## orthorhombic HfTaNbC3 (010) (Imm2, no. 44), 9.0 Å thick
PET-OMAD-S (machine-learned potential) results
surface energy per unit area: 1.68 J/m2

## monoclinic MgZnO2 (C2, no. 5), Al(Zn) (site 3 of 3), 1-in-9 replacement
LDA results
remark: doubtful: it includes the strain energy of another functional's geometry
energy of substitution: -2.34 eV

## tungsten ditelluride, W(Te)^{×} in a sheet, 36-atom simulation cell
PBE results
cell spin magnetic moment: 2 μ_B
maximum site-projected spin moment: 0.980 μ_B

## orthorhombic YCu2 (100) (Imma, no. 74), 4.2 Å thick
PBEsol results
surface energy per unit area: 1.57 J/m2

## tantalum carbide, thin (001)-oriented layer, ~13 Å thick, outermost Ta replaced by Zr
PBE results
work function: 3.18 eV

## Mg2BeZn2S5 (R3m), As substituting for S (next to 1 Be and 3 Zn), 1 in 20
LDA results
remark: doubtful: the moment doesn't fit the electron count, so bands are partly filled on this k-mesh
cell spin magnetic moment: 0.555 μ_B
maximum site-projected spin moment: 0.237 μ_B

## PbSe, sheet
PBE results
length of lattice vector a: 4.071 angstrom
average distance from each atom to its closest neighbor: 2.816 angstrom
vertical height h between the lowest and highest atoms: 1.550 angstrom
mean bond length at the Se site for 3-fold coordination: 2.816 angstrom

## hexagonal copper indium oxide (P63/mmc, no. 194), -3.6% biaxial strain in the (0001) plane
PBEsol results
length of lattice vector a: 3.181 angstrom
length of lattice vector c: 11.80 angstrom

## AgMg2 (P63/mmc)
r²SCAN results
electronic DOS in a window of about ±0.4 eV centered on the Fermi energy: 0.265 states/eV per atom
max. Γ phonon freq. (computed cell): 455.9 1/cm

## trigonal Ge3C (P3m1, no. 156), Va(C)^{×}, 36-atom supercell, Ge-rich conditions
TPSS results
remark: doubtful: it includes the strain energy of another functional's geometry
defect formation energy: -0.80 eV

## monoclinic Cd6TeSSe4 (Cm, no. 8)
HSE06 results
theoretical energy gap: 1.32 eV

## hexagonal WMo3N4 (P-6m2, no. 187), O(N) (next to 3 Mo and 3 W), dopant: O, 25%
revPBE results
electronic DOS in a window of about ±0.4 eV centered on the Fermi energy: 0.476 states/eV per atom

## monoclinic Hf3TiSe8 (C2/m, no. 12)
PBE+D3(BJ) results
mean interlayer distance: 6.031 angstrom

## hexagonal tungsten mononitride (P63mc, no. 186)
PBEsol results
electronic DOS in a window of about ±0.4 eV centered on the Fermi energy: 0.657 states/eV per atom

## rhombohedral ScZnAlO4 (11-20) (R3m, no. 160), 6.5 Å thick
PBEsol results
theoretical energy gap: 2.59 eV

## cubic HfTi3N4 (Pm-3m, no. 221)
r²SCAN results
electronic DOS in a window of about ±0.4 eV centered on the Fermi energy: 0.407 states/eV per atom

## 6H-zinc sulphide (10-10), 4.4 Å thick
LDA results
valence band maximum below the vacuum level: 4.89 eV
measured: ZnS (phase not stated): ionisation energy 7.6 eV

## rhombohedral MoSeTe (R3m, no. 160)
MACE-MPA-0+D3(BJ) (machine-learned potential) results
isotropic shear modulus μ (Hill approximation): 26.90 GPa
Hill-averaged Young's modulus: 69.04 GPa
C11: 133.2 GPa
C12: 33.63 GPa
C13: 27.89 GPa
C33: 63.67 GPa

## In3PAsSb (Cm), (010) surface, 8.7 Å film
PBEsol results
electron affinity: 3.91 eV

## white tin (tin), (110) face, 8.2 Å thick
PBEsol results
remark: doubtful
electronic DOS in a window of about ±0.2 eV centered on the Fermi energy: 0.663 states/eV per atom

## AlGa3N2P2 (P3m1)
WC results
electronic DOS in a window of about ±0.4 eV centered on the Fermi energy: 0.078 states/eV per atom

## tetragonal VNbO4 (100) (P-421m, no. 113), 9.4 Å thick
RPBE results
work function: 5.19 eV

## trigonal VPt3Se8 (P-3m1, no. 164)
PBE+D3(BJ) results
length of lattice vector a: 7.419 angstrom
length of lattice vector c: 5.036 angstrom
density ρ: 8.770 g/cm^3
average distance from each atom to its closest neighbor: 2.515 angstrom
mean interlayer distance: 5.036 angstrom

## NiSi2 (Fm-3m), (111) surface, 15.7 Å film
PBE results
work function: 4.60 eV
measured: NiSi2 (Fm-3m): work function 5.03 eV